Computed values

Formula & Space group & Case & Functional & Remark & Work function [eV] \\
\hline
TiNb4 & C2/m & (100) surface, 20.2 Å film & optB88-vdW & - & 4.00 \\
intermetallic Ca2Ag & - & (10-10) thin film, approx. thickness 7 Å, Sr instead of the outermost Ca & HSEsol & - & 2.51 \\
intermetallic YZn2Ga2 & P4/nmm, No. 129 & (100) facet, 4.1 Å thick film & HSE12s & - & 3.97 \\
intermetallic Ca2Mg4Zn & R-3m, No. 166 & (0001) facet, 7.4 Å thick film & DFT-HSE06 & doubtful & 3.65 \\
intermetallic TiAl8 & I4/mmm, No. 139 & (110) facet, 12.2 Å thick film & DFT (LDA) & - & 4.03 \\
intermetallic MgScZr2 & P4mm, No. 99 & (110) facet, 6.7 Å thick film & MVS & - & 3.50 \\
SrNi2Ga2 & Fddd & (010) surface, 7.8 Å film & r²SCAN+rVV10 & - & 3.61 \\
intermetallic SrY2Ni4Ga2 & C2/m, No. 12 & (110) facet, 7.6 Å thick film & DFT (LDA) & - & 3.58 \\
intermetallic Pd8AuSn2 & C2/m, No. 12 & (110) facet, 7.8 Å thick film & DFT-PBEsol & - & 4.65 \\
intermetallic Pd2Au3In2 & C2/m, No. 12 & (100) facet, 8.6 Å thick film & DFT-r2SCAN & - & 4.58 \\
scandium arsenide Sc2As & P4/nmm, No. 129 & (001) facet, 7.4 Å thick film & vdW-DF-cx & - & 2.68 \\
Sc3Ru2IrAl3 & P-62m & (10-10) surface, 11.7 Å film & DFT-PBEsol & - & 3.50 \\
intermetallic Mn3Sn & - & (10-10) thin film, thickness t ≈ 9 Å & BEEF-vdW & doubtful & 4.67 \\
intermetallic MgSc2Co & P4/mmm, No. 123 & (110) facet, 8.8 Å thick film & DFT-HSE06 & - & 3.57 \\
scandium aluminum silicide ScAl2Si & I-4m2, No. 119 & (100) facet, 9.7 Å thick film & HISS & - & 3.87 \\
ZrIn2Al & I4/mmm & (100) surface, 4.1 Å film & r²SCAN+D3(BJ) & - & 4.02 \\
vanadium tungsten silicide V2WSi2 & P4/mbm, No. 127 & (100) facet, 9.7 Å thick film & N12 & - & 4.40 \\
intermetallic MoNi3 & Pmmn, No. 59 & (001) facet, 4.4 Å thick film & AM05 & - & 4.68 \\
intermetallic Sc4Co2Au & - & (0001) thin film, around 14 Å in thickness, indices relative to the ordered structure's axes, outermost Sc exchanged for Zr & MS1 & - & 2.65 \\
niobium palladium silicide Nb2PdSi2 & P4/mbm, No. 127 & (100) facet, 15.9 Å thick film & DFT-r2SCAN & - & 3.81 \\
intermetallic Ta5Ru6Cu & Immm, No. 71 & (001) facet, 19.7 Å thick film & DFT-HSE06 & - & 4.94 \\
hafnium titanium tantalum nitride Hf3Ti2TaN6 & C2/m, No. 12 & (010) facet, 9.3 Å thick film & HISS & - & 2.81 \\
intermetallic TaAuAg & - & (110) thin film, approx. thickness 8 Å, Cd instead of the outermost Ag & DFT-HSE06 & - & 4.49 \\
intermetallic Zr4FeAg & - & (110) thin film, approx. thickness 9 Å, Ta instead of the outermost Zr & DFT-r2SCAN & - & 3.74 \\
intermetallic VAu3 & P63/mmc, No. 194 & (0001) facet, 4.6 Å thick film & MS-PBEl & not the ground state & 4.74 \\
intermetallic Ru5Pt & P-6m2, No. 187 & (11-20) facet, 6.8 Å thick film & DFT-HSE06 & - & 4.63 \\
ReSeTe & F-43m & (001) surface, 5.1 Å film & DFT-r2SCAN & - & 4.73 \\
zirconium titanium germanide Zr2Ti3Ge4 & P21/c, No. 14 & (100) facet, 13.0 Å thick film & HISS & - & 4.87 \\
Y2ScTe2 & P4/mbm & (100) surface, 12.0 Å film & r²SCAN+SOC & - & 3.48 \\
intermetallic MgIn3Sn2 & - & (010) thin film, around 14 Å in thickness, indices relative to the ordered structure's axes, outermost Sn exchanged for Ga & DFT-PBEsol & - & 4.14 \\
intermetallic Ag7Cu & P4/mmm, No. 123 & (110) facet, 10.1 Å thick film & DFT-r2SCAN & - & 4.18 \\
zirconium germanide Zr2Ge & - & (100) thin film, approx. thickness 8 Å, Sn instead of the outermost Ge & DFT-PBEsol & - & 3.94 \\